DFT results

formula	space group	case	experiment	method	remark	result
NbWS4	No. 187	-	-	optB88-vdW	-	N(E) within ~0.4 eV of EF 0.367 states/eV per atom
VAg3(111) surface	No. 221	4.8 Å film	-	DFT-PBE	-	net magnetization 0.88 Bohr magnetons per atom
Pb5S3SeTe	R3m	-	-	DFT (LDA)	-	calculated Eg^dir 0.270 eV
Bi2Sb2S3Te3	-	isolated sheet	-	DFT-PBE	doubtful	electron affinity χ 5.11 eV
InGaAlN3	Cm	(010) surface, 14.7 Å film	-	r²SCAN+rVV10	doubtful: it includes the strain energy of another functional's geometry	E_surf 1.98 J m-2
rutile manganese dioxide(100) surface	-	6.7 Å film	-	DFT-PBEsol	not the ground state; doubtful: it includes the strain energy of another functional's geometry	E_surf 1.14 J m-2
InGa	No. 221	Al-on-Ga substitution (AlGa), 1 in 16	-	DFT (LDA)	doubtful: it includes the strain energy of another functional's geometry	substitutional energy 0.26 eV
NaNO2 (sodium nitrite)	No. 44	(100) surface plane, 3.5 Å film	-	DFT-r2SCAN	-	E_surf 0.22 J m-2
Sc4InN5	No. 12	neutral vacancy on the Sc sublattice (VSc) (site 2 of 2), 30-atom cell	-	DFT-PBE	doubtful	net spin magnetic moment per cell 0.247 μB; maximum spin magnetic moment on a single atom 0.036 μB
KBBF (KBe2BO3F2)	R32	neutral B vacancy, 36-atom cell, from the pure elements	-	DFT-PBE	-	defect formation energy 11.37 eV
PbSn3O8(010) surface	No. 65	6.9 Å film	-	revPBE+D3(BJ)	-	electron affinity χ 7.10 eV
MgZn2O3(11-20) surface	No. 156	8.1 Å film	-	PBE+D3(BJ)	doubtful: it includes the strain energy of another functional's geometry	E_surf 1.43 J m-2
Ti3CN2	No. 12	-	-	SevenNet-l3i5 (machine-learned potential)	without LO-TO splitting	maximum zone-center phonon frequency (no LO-TO splitting) 632 1/cm
FeB-type YNi(001) surface	No. 62	11.0 Å film	-	DFT-PBE	-	electron work function 3.13 eV
BiSb3S3Te3	No. 8	isolated sheet, 1 layer	-	DFT (LDA)	-	calculated electronic band gap 0.78 eV
HfZrCu(100) surface	No. 107	9.5 Å film	-	DFT-PBEsol	-	E_surf 2.16 J m-2
Hf2CoNi2PtSi4	No. 8	-	-	PET-OMat-S (machine-learned potential)	-	volume 14.1 A^3/atom
K2WO4 (potassium tungstate)	No. 12	neutral vacancy on the K sublattice (VK) (site 2 of 2), 28-atom cell	-	DFT-PBEsol	-	net spin magnetic moment per cell 1 μB; maximum spin magnetic moment on a single atom 0.101 μB
LiBiI4	No. 74	-	-	DFT-PBE	-	formation energy from the elements -0.85 eV atom⁻¹
Ca4SnPbO8	P2/m	-	-	DFT-PBE	-	Pb–neighbour distance averaged over the 6 closest atoms 2.226 Å; Sn–neighbour distance averaged over the 6 closest atoms 2.148 Å
ScN (scandium nitride)	-	film, in (001) orientation,, about 9 Å thick, with Al for the outermost Sc	-	HSEsol	-	IP 6.04 eV
CoAl (cobalt aluminide)	-	film, in (110) orientation,, about 10 Å thick, with Pt for the outermost Al	-	DFT-PBEsol	-	net magnetization 0.49 Bohr magnetons per atom
Hg2STe	No. 156	-	-	DFT (LDA)	-	volume 29.1 A^3/atom
wurtzite BeSe	P63mc	(11-20) surface, 7.3 Å film	-	rSCAN	-	electron affinity χ 2.86 eV
LiMnVO4	No. 63	-	-	DFT-PBEsol	not the ground state	net magnetization 0.71 Bohr magnetons per atom
Li	Im-3m	(110) surface, 14.6 Å film	bulk Li (bcc, Im-3m): band gap = 0 eV (a metal, no gap)	DFT-PBE	-	calculated electronic band gap 0.00 eV
HfSnSiGeO8	Imm2	Sb substituting for Sn, 1 in 4	-	DFT-PBEsol	-	cell length a 6.432 Å; b 6.527 Å; unit-cell parameter c 6.017 Å; avg. dopant–NN distance (6 neighbors) 2.076 Å; relative change in mean atomic volume 0.830 %
PdPTe(010) surface	No. 8	5.4 Å film	-	MACE-MPA-0 (machine-learned potential)	doubtful	E_surf 0.39 J m-2
HfTiO4 (hafnium titanate)	No. 13	-	-	DFT (LDA)	-	volume 12.3 A^3/atom
AuCd3	No. 221	Pt-on-Au substitution (PtAu), 1 in 8	-	WC	-	N(E) within ~0.4 eV of EF 0.250 states/eV per atom
Pt4Se7Te	No. 8	isolated sheet, 2 layers	-	PBE+D3(BJ)	-	cleaving energy 0.76 J m-2
Be4NiSi	No. 216	neutral Be on the Ni site (BeNi), 24-atom cell	-	WC	-	N(E) within ~0.4 eV of EF 0.236 states/eV per atom